DFT results

According to WC, AuBi (110) [Fm-3m, #225] (18.6-Å-thick slab) has a vacuum work function of 4.52 eV.
At the r2SCAN meta-GGA level, ScPdAuZn (110) [F-43m, #216] (13.5-Å-thick slab) shows a vacuum work function of 4.06 eV.
At the r²SCAN+rVV10 level, Zr₂Co₂Al (010) [Immm, #71] (10.4-Å-thick slab) shows a vacuum work function of 4.28 eV.
At the HSEsol+SOC level, the (010) surface of CaIrGaSn [Cmc21] (10.5 Å film) shows a vacuum work function of 3.02 eV.
At the BEEF-vdW level, anti-rutile Ti₂N (110) (3.5-Å-thick slab) shows a vacuum work function of 3.83 eV.
At the HSEsol level, CoPtNi₃ (11-20) [R3m, #160] (7.7-Å-thick slab) shows a vacuum work function of 4.45 eV.
At the HSE06 hybrid DFT level, the (11-20) surface of La4Te3S [R-3m] (4.4 Å film) shows a vacuum work function of 2.74 eV.
At the DFT-LDA level, half-Heusler MgPdSb (110) (11.1-Å-thick slab) shows a vacuum work function of 4.60 eV.